Simulation summary

Ga₂Ta₃Zr [Fmm2, No. 42] by r2SCAN meta-GGA -> cell volume per atom 17.5 Å3/atom